{"formula": "BaGe2", "sg": "Pnma", "xc": "r2SCAN shifted to the HSE06 gap", "refractive index at 589 nm (along a)": 4.34, "refractive index at 589 nm (along b)": 4.59, "refractive index at 589 nm (along c)": 4.83}